DFT results

- Sb substituting for Cu in amorphous Cu₅₀Ta₅₀, mean value over the sites sampled: PBEsol on r²SCAN geometries (remark: not checked against measurements; a learned potential made the glass; only 1 site gave a value; sites were chosen for an easy hop of the host's atom) E_bind to an adjacent Cu vacancy (> 0 for attraction) 0.13 eV, vacancy exchange barrier with a neighboring Cu vacancy 1.06 eV